Computed values

## CsRb2KBr4 (P2/m)
r2SCAN+rVV10 results
conduction-band density-of-states effective mass: 0.38 m0
effective conduction band density of states (300 K): 6e+18 cm^-3
energy separation to the next conduction band: 0.85 eV
m_h*: 3.1 m0
valence-band density-of-states effective mass: 6.7 m0
valence-band effective DOS at 300 K: 4.4e+20 cm^-3

## C6H4Br2O (P21/c)
r2SCAN+rVV10 results
per-atom electron population of the occupied C(2p) states: 2.7
mean energy of the filled carbon 2p states measured from the valence band edge: -4.77 eV
per-atom electron population of the occupied H(1s) states: 0.6
mean energy of the filled hydrogen 1s states measured from the valence band edge: -6.19 eV
per-atom electron population of the occupied O(2p) states: 4.7
mean energy of the filled oxygen 2p states measured from the valence band edge: -5.37 eV

## Sc3Sn (I4/mmm)
r2SCAN results
interband contribution to ε_2 at 3 eV: 9.6
interband contribution to ε_2 at 5 eV: 9.4

## SrRu2Ga3 (Cmcm)
r2SCAN results
volume-normalised absorption cross-section of a small spherical particle in water over 400–700 nm: 28 μm²/μm³
volume-normalised absorption cross-section of a small spherical particle in water over 700–1350 nm: 6.0 μm²/μm³

## Ag5BiS5 (C2/m)
r2SCAN results
per-atom electron population of the occupied Ag(4d) states: 9.8
mean energy of the filled silver 4d states measured from the Fermi level: -3.81 eV
per-atom electron population of the occupied Bi(6s) states: 1.9
mean energy of the filled bismuth 6s states measured from the Fermi level: -10.57 eV
per-atom electron population of the occupied Bi(6p) states: 2.2
per-atom electron population of the occupied S(3p) states: 4.8

## C32H36N8O2Tl2 (P-1)
r2SCAN+rVV10 results
per-atom electron population of the occupied Tl(6s) states: 1.2
mean energy of the filled thallium 6s states measured from the valence band edge: -4.49 eV
per-atom electron population of the occupied Tl(6p) states: 0.9
mean energy of the filled thallium 6p states measured from the valence band edge: -2.29 eV
per-atom electron population of the occupied C(2p) states: 2.9
mean energy of the filled carbon 2p states measured from the valence band edge: -3.82 eV

## Lu-211 (Pnma)
r2SCAN+U results
antiferromagnetic ordering temperature: 18 K
mean-field transition temperature T_MF: 34 K
Curie-Weiss temperature θ_CW: -35 K
magnon band width: 19 meV
spin-wave velocity v_sw (maximum): 15 km/s

## LaBiSnO6 (P-31c)
r2SCAN results
hull distance: 36 meV per atom
E_coh: 5.00 eV per atom
crystallographic density D_x: 6.92 g/cc
heat of formation with spin-orbit effects included: -1.998 eV per atom

## La3PdAg2In3 (P-62m)
r2SCAN results
Pd quadrupolar coupling constant C_Q (absolute value): 46.2 MHz
highest ν_NQR(Pd): 13.9 MHz
principal EFG component V_zz at the Ag site: 11.4 ×10²¹ V/m²
quadrupole asymmetry parameter for silver: 0.00
principal EFG component V_zz at the In site: 6.26 ×10²¹ V/m²
quadrupole asymmetry parameter for indium: 0.46

## β-trilithium tantalate
r2SCAN results
principal EFG component V_zz at the Ta site: 6.70 ×10²¹ V/m²
quadrupole asymmetry parameter for tantalum: 0.52
Ta quadrupolar coupling constant C_Q (absolute value): 513 MHz
highest ν_NQR(Ta): 107 MHz

## Cs3La2TbTe6 (C2/m)
r2SCAN+rVV10 results
conduction-band density-of-states effective mass: 1.3 m0
effective conduction band density of states (300 K): 3.7e+19 cm^-3
energy separation to the next conduction band: 0.24 eV
m_h*: 0.74 m0
valence-band density-of-states effective mass: 1.4 m0
valence-band effective DOS at 300 K: 4e+19 cm^-3

## Pd4Zn3In2 (C2/m)
r2SCAN results
average Bader volume per Pd atom: 17.8 Å³
average Bader volume per Zn atom: 12.8 Å³
average Bader volume per In atom: 15.6 Å³

## C7H14CdN2O11P2 (P-1)
r2SCAN+rVV10 results
hole eff. mass (10° from [111]): 4.4 m0
hole effective mass at 11 degrees from the direction perpendicular to the bc plane: 6.9 m0
hole eff. mass (10° from [01−1]): 10 m0

## LaPt3Ga2 (P6/mmm)
r2SCAN results
CIELAB lightness: 79
a*: -4
b* value: 8
metric chroma C*_ab: 9

## Ba4Lu6O13 (Iba2)
r2SCAN results
conduction-band density-of-states effective mass: 0.51 m0
effective conduction band density of states (300 K): 9e+18 cm^-3
energy separation to the next conduction band: 0.92 eV
m_h*: 1.2 m0
valence-band density-of-states effective mass: 2.2 m0
valence-band effective DOS at 300 K: 8.3e+19 cm^-3

## MgMnPd2 (P4/mmm)
r2SCAN results
Mn 3d partial density of states at the Fermi level per eV per Mn atom: 0.22
Pd 4d partial density of states at the Fermi level per eV per Pd atom: 0.085